gas-phase reaction ZrCp(OiPr)3 → ZrCpH(OiPr)2 + Me2CO
functional: transition-state theory on ωB97M-V//PBE0-D3(BJ)
remark: not checked against measurements; the saddle lies below the separated products
common logarithm of the unimolecular rate coefficient in the high-pressure limit (s⁻¹), 200 °C: -8.4
common logarithm of the unimolecular rate coefficient in the high-pressure limit (s⁻¹), 300 °C: -4.7
common logarithm of the unimolecular rate coefficient in the high-pressure limit (s⁻¹), 400 °C: -2.1

the gas-phase dissociative electron attachment e⁻ + AsBr → As⁻ + Br
functional: ωB97M-V//ωB97X-D3(BJ)
remark: not checked against measurements
Eth (thermochemical, 0 K): 1.77 eV

interstitial Cu in Si-rich a-SiN:H (13 at.% H), net charge -1, Fermi energy at midgap, cell average over ground-state sites
functional: r²SCAN
remark: not checked against measurements; the glass is a bond-switching model; the guest binds to a flaw of the glass in some cells
solution energy relative to bulk Cu: 1.77 eV
formation energy with μ_Cu set to the energy of an isolated Cu atom: -2.13 eV

gaseous HNSi, name: iminosilylene
functional: PBE0-D3(BJ)//ωB97X-D3(BJ)
remark: not checked against measurements; more diffuse functions might bind the anion more; the ion is at best metastable
vertical electron detachment energy of the anion: 0.37 eV